Simulation summary

Within r2SCAN + transition-state theory with r2SCAN vibrations, VSi$_2$ [No. 180] (0.2 at.% excess Si) (remark: this method missed its lab check on diffusion in compounds; leaves out a mechanism that could be faster; a lower path may exist; uses lower magnetic states in which it wasn't relaxed) is found to have a Arrhenius activation energy at 300 °C of the net-transport (not tracer) diffusivity of V (along c) of 4.72 eV, a log10 of the net-transport (not tracer) diffusivity of V in cm²/s at 100 °C (along c) of -65.9, a log10 of the net-transport (not tracer) diffusivity of V in cm²/s at 300 °C (along c) of -43.8, a log10 of the net-transport (not tracer) diffusivity of V in cm²/s at 400 °C (along c) of -37.7, a prefactor of the net-transport (not tracer) diffusivity of V (along c) of 0.004 cm²/s and an activation volume of the net-transport (not tracer) diffusivity of V (along c) of 0.56 atomic volumes.

Within RPBE + transition-state theory with r2SCAN vibrations, VAl$_3$ [No. 139] (0.2 at.% excess V, D022 structure) (remark: the same calculation in r2SCAN missed its lab check on diffusion in compounds; uses lower magnetic states in which it wasn't relaxed; a lower path may exist) is found to have a Arrhenius activation energy at 300 °C of the net-transport (not tracer) diffusivity of V (along c) of 2.31 eV, a log10 of the net-transport (not tracer) diffusivity of V in cm²/s at 100 °C (along c) of -34.6, a log10 of the net-transport (not tracer) diffusivity of V in cm²/s at 300 °C (along c) of -23.7 and a log10 of the net-transport (not tracer) diffusivity of V in cm²/s at 400 °C (along c) of -20.7.